{"formula": "Ba2 N3 W1", "sg": "P-1", "case": "temp. 600 K", "xc": "DFT (r2SCAN)", "frequency below which phonons contribute 50% of κ_L [cm^-1]": 44, "frequency below which phonons contribute 90% of κ_L [cm^-1]": 130}
{"formula": "Al1 Se1", "sg": "C2/m", "case": "temp. 600 K", "xc": "r²SCAN+rVV10", "frequency below which phonons contribute 50% of κ_L [cm^-1]": 55, "frequency below which phonons contribute 90% of κ_L [cm^-1]": 113}